DFT results

Crystal & Space group & Case & Functional & Remark & Result \\
\hline
fourth intermediate in the aqueous cleavage of the Si-N bond of Si(NH2)3-NH2 (a cluster model of silicon nitride) by HF with acetic acid & - & 3 further explicit waters, etchant at 1 mol/L, its parts already together, associative path; at this point: adduct & B3LYP-D4/C-PCM & - & Si–N distance to the leaving group 1.978 angstrom \\
one In atom on free-standing graphene with a trivacancy & - & where it lands & r²SCAN+rVV10 & this method missed its lab check & atom-to-midplane distance of the sheet 1.91 angstrom \\
methylated amorphous SiO2 as a model for SiOCH, with 2.8 Si–CH3 nm⁻² and 1.4 OH nm⁻² & - & reaction O-H* + Hf(MeCp)2Me(OMe) → O-Hf(MeCp)2(OMe)* + CH4 (Hf(MeCp)2Me(OMe) = methoxo(methyl)bis(methylcyclopentadienyl)hafnium), 1.45 nm² periodic slab model & optB88-vdW//r²SCAN+rVV10 & r2SCAN+rVV10 missed its lab check on barriers; one patch of a glass that a learned potential made; the slab may have a lower form & ETS − EIS, with the adsorbed state as initial state (IS) 0.88 eV; ETS − E(separated reactants) -0.44 eV \\
(0001) surface of β-Si3N4 bearing 6.0 NH2 and 6.0 NH per square nanometer & - & band of the bend of NH bonded to two Si (the lower in wavenumber of 2 such; one mode per cell) at the reacting site before the step N-H* + Hf(NMe2)4 → N-Hf(NMe2)3* + HNMe2, slab model with a cell area of 1.5 nm² & rev-vdW-DF2 & such values missed their lab check in r2SCAN+rVV10 & wave number (harmonic) 784 cm-1 \\
CH3CCCCH2 adsorbed on Ru/Si-terminated CsCl-type RuSi(110) & - & - & optB88-vdW//rev-vdW-DF2 & the same calculation in rev-vdW-DF2 missed its lab check & formation energy referenced to gas-phase CH4 and H2 6.16 eV \\
gaseous ZrCl(NH2) & - & name: amidochlorozirconium & ωB97M-V//ωB97X-D3(BJ) & a ground state's spin is unsure & Zr 5s character of the vertically ionized orbital 57 %; Zr 4d character of the vertically ionized orbital 35 %; fraction of the orbital vacated by vertical ionization not spanned by the occupied free-atom shells 6 %; root-mean-square orbital radius r_rms of the electron removed by vertical ionization 1.8 angstrom \\
isolated Be⁰–Cs⁰ atom pair & - & lowest unrestricted SCF solution located & scalar-relativistic ωB97M-V & unlike r2SCAN's & net unpaired electron count at an internuclear distance of 0.45 Å 1; net unpaired electron count at an internuclear distance of 0.5 Å 1; net unpaired electron count at an internuclear distance of 2 Å 1 \\
LaF3(0001) & - & reaction La* + pyridine(g) → La(py)* (py = pyridine) at a top La atom (originally bonded to 9 F), 1.33 nm² cell & r²SCAN+rVV10 & not checked against measurements & energy of reaction for ligand uptake -0.94 eV \\
gas-phase reaction ZnCl(NH2) → ZnCl + NH2 & - & - & PBE0-D3(BJ) & not checked against measurements & bond dissociation energy at 298 K (as an enthalpy) 330.6 kJ mol⁻¹; reaction entropy change at 298 K, 1 bar 144 J/(mol K) \\
surface-bound PH on silicon-terminated tetragonal MoSi2(112) & - & - & rev-vdW-DF2 & this method missed its lab check & formation energy referenced to gas-phase PH3 and H2 -0.86 eV \\
p(2×2)-O/Ir(111) (0.25 ML, fcc hollow) & - & C atom (in C4H10AlO; bonded to 3 H and Al) of reacted AlMe2(OiPr) (split into C4H10AlO (on Ir and O) and CH3 (on O)), surface concentration Γ = 0.98 nm⁻² & r²SCAN+rVV10 & other products may be lower & carbon–hydrogen bond length 1.09 angstrom; carbon–aluminum bond length 1.95 angstrom; height above the topmost non-hydrogen atom of the adsorbate-free surface 2.6 angstrom \\
the reaction Al(CH3CH(CH2)CH3)2(Cp)* → Al(CH3CH(CH2)CH3)(Cp)* + CH3CH(CH2)CH3* on Al-terminated Al3Ti(110) & - & - & RPBE//rev-vdW-DF2 & the path may rise further; only an estimate, as no saddle converged & ETS relative to the gas-phase reactant 1.37 eV \\
amorphous multicomponent oxide with In, Ga and Zn cations in a mole ratio of 10:1:1 & - & O atom (bonded to 4 In; 2.94 Å from the defect) at an O vacancy holding one H (charge -1; as H on metal; the missing O was bonded to 4 In; nearest metals In at 1.7 Å, In at 1.9 Å, In at 2.2 Å, In at 3.1 Å and In at 3.7 Å) & HSE06 on r²SCAN geometries & such values missed their lab check; a learned potential made the glass; it may ionize in a larger cell; metals trap two of the electrons, and in HSE06 such forms are almost never as stable as charge +1 & ¹⁷O quadrupolar coupling constant C_Q -2.94 MHz \\
3C-SiC & F-43m, No. 216 & nickel-on-carbon substitution (Ni_{C}), relaxed off-site Ni, interstitial–vacancy-like configuration, defect charge +2 & DFT (PBEsol) & from a small supercell, whose images affect the defect strongly & on-site force constant of Ni along the softest direction 9.6 eV/Å²; intermediate principal value of the onsite force-constant tensor Φii of the nickel atom 17.4 eV/Å²; on-site force constant of Ni along the stiffest direction 17.4 eV/Å² \\
antiparallel bilayer of HfS2 on H-MoTe2 sliding from AbA BaC to AbA CbA stacking & - & stacking written from the bottom layer up, anion sites capitalized, lattice mismatch fully accommodated by strain & rev-vdW-DF2 & not checked against measurements; rough, as the gap is nearly or fully closed; sensitive to the choice of valence shells & interlayer binding energy (in AbA CbA stacking) 21.49 meV/Å²; sliding barrier (out of AbA CbA stacking) 23.20 meV per unit cell; sliding barrier per area (out of AbA CbA stacking) 2.105 meV/Å²; sliding energy barrier from AbA BaC stacking 9.00 meV per unit cell; peak interlayer shear stress (out of AbA CbA stacking) 464 MPa \\
m-phase HfO2 (P21/c) containing lanthanum at 12.5% and niobium at 12.5% of all cations & - & unstressed, disorder represented by a single Hf24La4Nb4O64 quasirandom cell & r²SCAN+rVV10 & - & mean Born dynamical charge of La 4.29 e; mean Born dynamical charge of Hf 5.21 e; mean Born dynamical charge of Nb 6.15 e; mean Born dynamical charge of O -2.61 e \\
(100) face of cubic TaN carrying 1.3 adsorbed fluorine atoms per nm², with no adsorbates beforehand & - & in-plane supercell area: 0.77 nm2 & r²SCAN+rVV10 & from a provisional projection; the starting surface has a lower form & mean ICOHP of the intact Ta–N back bonds before modification, for surface Ta bonded to 1 F of the added atoms -4.08 eV; back-bond strength as mean ICOHP after modification, intact Ta–N bonds of surface Ta bonded to 1 added F -3.68 eV \\
gallium zinc oxide (amorphous, 5 Ga per 1 Zn) & - & O atom (bonded to 3 Ga; 3.06 Å from the defect) at interstitial H (charge -1; as H on metal; nearest metals Ga at 1.6 Å, Ga at 2.4 Å, Ga at 2.9 Å, Ga at 3.0 Å and Zn at 3.1 Å) & r2SCAN meta-GGA & such values missed their lab check; a learned potential made the glass; usually not the lowest form at this charge & ¹⁷O quadrupolar coupling constant C_Q 2.96 MHz; quadrupolar asymmetry parameter ηQ 0.26 \\
the gas-phase reaction CH2C(OH)CHCO → CH2CCCO + H2O & - & - & r²SCAN+rVV10//PBE0-D3(BJ) & the same calculation in ωB97M-V missed its lab check on main-group barriers & enthalpy barrier at 298 K for one step 241.2 kJ mol⁻¹ \\
regular Zn-O bond near the a-Al2O3/a-InGaZn4O7 interface & - & 0.2 Å into the amorphous Al2O3 from interface 1, total charge 0, reaction: Zn-O + H2 → Zn-H + H-O & r²SCAN + harmonic transition-state theory & one path at one site in one model; only H's modes are counted, with one too many at the saddle; no tunnelling; not checked against measurements & ratio of forward rate constants for H and D, kf(H)/kf(D), at 125 °C 0.9; ratio of forward rate constants for H and D, kf(H)/kf(D), at 400 °C 1.1; kr,H/kr,D at 125 °C 1.2; kr,H/kr,D at 400 °C 1.1 \\
PtAl & P2_13, No. 198 & freestanding (100) thin film (t = 2.19 nm), 18 atomic layers thick, both Al/Pt surface layers 0.92 Å above the subsurface Al/Pt layer as cut & r2SCAN meta-GGA & - & Fermi-level DOS per atom 0.138 states/(eV atom) \\
gas-phase dissociative electron attachment e⁻ + Hf(vinyl)Cl3 → Hf(vinyl)Cl2⁻ + Cl & - & - & r²SCAN-D4//ωB97X-D3(BJ) & not checked against measurements & 0 K thermochemical limit for the reaction 3.98 eV \\
an α-In2Se3-type monolayer of In2Se3 & - & in a form with sixfold metals and the middle anion moved towards a lower metal, on the polar form's lattice & DFT (PBEsol) & not checked against measurements & energy relative to the polar phase 1.89 meV per 5-atom cell \\
NiAl & Pm-3m, No. 221 & tensile axis ∥ [110], all other σij = 0 & DFT (PBEsol) & past the first instability in r2SCAN & true stress at 10% elongation 18.6 GPa; true stress at 12.5% elongation 21.6 GPa; true stress at 15% elongation 23.8 GPa; true stress at 17.5% elongation 25.4 GPa; true stress at 20% elongation 26.0 GPa; true stress at 22.5% elongation 26.0 GPa \\